Within DFT (r2SCAN), a strontium-on-barium substitution (site 2 of 2) in NiBa4SbO8 [P2/m] (1 in 8) is found to have a lattice constant a of 5.739 Å, a lattice constant b of 5.738 Å, a lattice constant c of 7.112 Å, a mean distance from the doped site to its 9 nearest neighbours of 2.735 Å and a change in volume per atom of -1.354 %.

The (010) surface of Cs2SrSn2Se4 [C2/m] (6.3 Å film) was studied in SG4 (remark: doubtful: the cells may differ in a second way, such as a distortion that only some of them made, so their differences needn't come from the stated change), where its surface energy equals 0.34 J/m².

Within DFT (r2SCAN), a neutral silver monovacancy in AgMg2O6I [R3] (40-atom cell) is found to have a net spin moment of the cell of 1 μB and a largest spin moment on one atom of 0.164 μB.

InRu2Ta [Fm-3m] was studied in BEEF-vdW, where its calculated band gap equals 0.00 eV.

Within GAM, Ga2In3As2PSb2 [C2] is found to have a volume of 30.3 Å³ per atom.

Within rVV10, Ga5Al3As6Sb2 [Pm] is found to have a calculated widest gap near the Fermi level of 0.345 eV and a calculated gap between filled and empty levels of 0.345 eV.

Within r2SCAN+D3(BJ), a free-standing 2D crystal of V2MgO2F8 [C2/m] (3 layers) is found to have a mean distance to the nearest neighbour of 1.753 Å, a height between the outermost atoms of 19.49 Å and a mean spacing of the layers of 6.721 Å.

A neutral In vacancy in CuInCrS4 [Imma] (28-atom cell, from the pure elements) was studied in MACE-MPA-0 (machine-learned potential), where its defect formation energy equals 3.64 eV.

TlFeBr3 [Pnma] was studied in DFT (r2SCAN), where its largest spin moment on one atom equals 3.590 μB.

Within DFT (PBEsol), the (10-10) facet of GaZn2Ca3 [P-3m1] (13.3 Å film) is found to have a work function of 3.12 eV.

Nb3Ta4 [R-3m] was studied in r2SCAN+SOC, where its energy of formation equals 0.00 eV per atom.

PdRb2O2 [Immm] was studied in hybrid DFT (HSE06), where its calculated smallest direct gap equals 3.290 eV.

Within r2SCAN+SOC, a neutral Zn vacancy (site 2 of 5) in La2Zn7Ga [P-4m2] (30-atom cell, from the pure elements) is found to have a defect formation energy of 1.17 eV.

The (010) facet of NbTa2Sc3C6 [C2/m] (9.5 Å film) was studied in HSEsol+SOC, where its density of states within about 0.2 eV of the Fermi level equals 0.097 states/eV per atom.

Within DFT (PBEsol), a neutral beryllium monovacancy (12-fold site) in WBe12 [I4/mmm] (52-atom cell) is found to have a density of states within about 0.4 eV of the Fermi level of 0.163 states/eV per atom.

The (0001) facet of hexagonal YH3O3 (7.0 Å film) was studied in hybrid DFT (HSE06), where its surface energy equals 0.53 J/m².